{"compound": "BaAu2SnS4", "space_group": "C2221", "system": "La on Ba's site", "method": "HSE06", "charge-state transition level (-/+) referenced to the VBM [eV]": 1.26, "charge-state transition level (-/+) under the CBM [eV]": 0.22}
{"compound": "La₃AlTiS₇", "space_group": "P6₃", "system": "(101̄1) facet, half a layer of S termination above S, from the bulk band edges", "method": "r2SCAN", "ionization potential [eV]": 4.33}
{"compound": "Sr₃Te₂S", "space_group": "P3̄m1", "system": "(101̄0) facet, Sr (out of SrTe) termination above Te (out of SrTe) and SrS", "method": "r²SCAN+rVV10", "onset of empty surface states below the bulk CB edge [eV]": 0.51, "tensile surface stress τ averaged over in-plane directions [N/m]": -0.6}
{"compound": "Ca₃PI₃", "space_group": "I4₁32", "system": "(100) facet, Ca termination above CaPI₃, from the bulk band edges", "method": "r²SCAN+rVV10", "electron affinity χ [eV]": 2.68}